compound	symmetry	functional	result
Ga2TeS4	I4/m	r²SCAN+rVV10	effective mass of conduction electrons within the a–b plane 0.37 m_e; effective mass of electrons along the crystallographic c axis 0.59 m_e
SrPtAsO6	P312	r2SCAN	11 component of the elastic stiffness tensor in Voigt notation 233 GPa; 12 component of the elastic stiffness tensor in Voigt notation 139 GPa; 13 component of the elastic stiffness tensor in Voigt notation 63.6 GPa; 33 component of the elastic stiffness tensor in Voigt notation 129 GPa; 44 component of the elastic stiffness tensor in Voigt notation 40.9 GPa; 15 component of the elastic stiffness tensor in Voigt notation 24.8 GPa
Rb<sub>2</sub>Ga<sub>2</sub>O(PO<sub>4</sub>)<sub>2</sub>	P-1	r²SCAN shifted to the HSE06 gap	threshold energy for direct absorption of 1 per micrometer 6.42 eV; computed absorption threshold measured from the band-gap energy 0.47 eV; threshold energy for direct absorption of 10 per micrometer 7.45 eV; absorption coefficient at 589 nm from direct transitions 0.00 per μm; ideal PCE at 0.5 μm absorber thickness (direct transitions only) 0.0 %
BaAg<sub>6</sub>F<sub>12</sub>	R-3m	r2SCAN	11 component of the elastic stiffness tensor in Voigt notation 168 GPa; 12 component of the elastic stiffness tensor in Voigt notation 116 GPa; 13 component of the elastic stiffness tensor in Voigt notation 31.4 GPa; 33 component of the elastic stiffness tensor in Voigt notation 52.7 GPa; 44 component of the elastic stiffness tensor in Voigt notation 6.3 GPa; 14 component of the elastic stiffness tensor in Voigt notation 1.0 GPa